DFT results

Within DFT (PBEsol), the (001) surface of NpN (Fm-3m) (9.6 Å film) is found to have a surface energy γ of 1.65 J/m².